Simulation summary

When C on O's site next to Si on Hf's site in monoclinic HfO2 (space group P21/c) (on the O site with 3 Hf neighbours at a mean 2.08 Å, net spin 1 μB at charge +3 and 0 μB at charge +2) is calculated with DD-r2SCAN (remark: it has rearranged away from the named sites), the (3+/2+) CTL above the VBM is 3.18 eV and the (3+/2+) CTL below the CBM is 3.40 eV. When a Zn atom (bonded to 4 O at 1.92 to 2.08 Å) in amorphous In-Ga-Zn oxide (In:Ga:Zn = 1:1:4) (defect-free, quenched sample 5) is calculated with r²SCAN (remark: such values missed their lab check; a learned potential made the glass), the ⁶⁷Zn quadrupolar coupling constant C_Q is 27.5 MHz and the quadrupole asymmetry parameter η is 0.57. We ran HSE06 on r2SCAN geometries on an O atom (bonded to 4 In; 2.53 Å from the defect) at interstitial H (charge -1; as H on metal; nearest metals In at 1.9 Å, In at 2.0 Å, In at 2.6 Å, In at 3.2 Å and In at 3.5 Å) in amorphous oxide of In and Zn in the atomic ratio 1:1 (remark: such values missed their lab check; a learned potential made the glass; usually not the lowest form at this charge; the sign means little, as η is near 1) and found that its ¹⁷O quadrupole coupling constant (C_Q) is 2.25 MHz. We ran RPBE on an isolated Co adatom at the A step of stepped Pt(111) (square microfacet) and found that its energy at the lower step edge relative to the terrace is -0.870 eV.